Calculated properties

Calculations on Cd2Co2AuRhTa2 (P-4m2, tetragonal) (+3% (110) biaxial strain) with GGA-PBEsol yield a cell volume per atom of 16 A^3/atom. With PET-OMAD-S (machine-learned potential), we obtain for Al2Cd2SiGeO8F2 (C2, monoclinic) (uniaxially strained by -1.6% along [010]) a cell volume per atom of 11 A^3/atom. Calculations on Ru2BaSiP (I4mm, tetragonal) with r2SCAN+SOC yield a cell volume per atom of 20 A^3/atom. Calculations on CdIn2ZnF6 (P4/mmm, tetragonal) (at 3 GPa) with GGA-PBEsol yield a cell volume per atom of 15 A^3/atom. Calculations on RuPrNaH6 (F-43m, cubic) with GAM yield a cell volume per atom of 11 A^3/atom. Calculations on PtTiGe (P4/nmm, tetragonal) with GGA-PBEsol yield a cell volume per atom of 18 A^3/atom. Calculations on InLa2O2 (I4/mmm, tetragonal) (+1.6% (001) biaxial strain) with r²SCAN yield a cell volume per atom of 24 A^3/atom. With PET-MAD-S 1.6 (machine-learned potential), we obtain for Ge2SnS2Te (P3m1, trigonal) a cell volume per atom of 25 A^3/atom. With r²SCAN, we obtain for PtMo (Pmma, orthorhombic) (uniaxially strained by +1% along [100]) a cell volume per atom of 15 A^3/atom. With GGA-PBEsol, we obtain for CoIr (Pm-3m, cubic) (remark: not the ground state) a cell volume per atom of 12 A^3/atom. With r²SCAN, we obtain for BiAgPdBaSb (Pma2, orthorhombic) (at 3 GPa) a cell volume per atom of 26 A^3/atom. Calculations on Zn4La3Si2 (P-62m, hexagonal) with GGA-PBEsol yield a cell volume per atom of 21 A^3/atom. With GGA-PBEsol, we obtain for HfCdF6 (P3, trigonal) a cell volume per atom of 17 A^3/atom. Calculations on Na6H2ClF3 (Cm, monoclinic) with HSE yield a cell volume per atom of 15 A^3/atom. With r²SCAN, we obtain for Mg2Pb3Se4Te (Imm2) a cell volume per atom of 35 A^3/atom. With r²SCAN, we obtain for ZnNiCo2Sc4 (R-3m, rhombohedral) (uniaxially strained by +4.5% along [1-100]) a cell volume per atom of 16 A^3/atom.